DFT results

We ran TASK on r2SCAN+rVV10 geometries on a short-circuited Mo(110)/wurtzite Al0.67Sc0.33N(0001)/Mo(110) capacitor (8 cation planes thick, ordered alloy with zigzag chains of the rarer cation, bcc Mo strained to fit the film, single domain, with Si in place of all the outermost cations at its top interface, at the top electrode) (remark: the same calculation in r2SCAN+rVV10 missed its lab check; an interface reacted; includes any change in the interface's bonding) and found that its ΔΦB for electrons (P away from electrode − P toward electrode) is -1.28 eV.